Computed values

MgO₄V₂ [Imma, #74], Sb on the Mg site (Sb_Mg), 1 of 4 replaced by BEEF-vdW (remark: doubtful: it includes the strain energy of another functional's geometry) → energy of substitution 6.08 eV
Ag₂BaIn₄Pd [R-3m, #166], Cu on the Pd site (Cu_Pd), 1 of 4 replaced by PBEsol → energy of substitution 1.24 eV
Hf₄O [C2/c, #15], W on the Hf site (W_Hf) (14-fold site), 1 of 24 replaced by r2SCAN+SOC (remark: doubtful: it includes the strain energy of another functional's geometry) → energy of substitution 2.09 eV
cesium octafluororhenate(VII) (CsReF₈) [P4/nmm, #129], K on the Cs site (K_Cs), 1 of 4 replaced by HSE06 → energy of substitution 0.34 eV
MoP₄TaW₂ [P-6m2, #187], Cl on the P site (Cl_P) (next to 3 Ta and 3 W), 1 of 16 replaced by HSE06 → energy of substitution 3.63 eV
Co₅Fe₆Pd [P-3m1, #164], Ir on the Co site (Ir_Co) (site 3 of 3), 1 of 15 replaced by PBEsol → energy of substitution 0.26 eV
GaSb₃Zr₂ [P-4m2, #115], Pb on the Ga site (Pb_Ga), 1 of 4 replaced by PBEsol → energy of substitution 1.14 eV
TiAl3-type Pd3In [I4/mmm], Pt substituting for Pd (site 1 of 2), 1 in 24 by PET-OMat-S (machine-learned potential) → energy of substitution 0.16 eV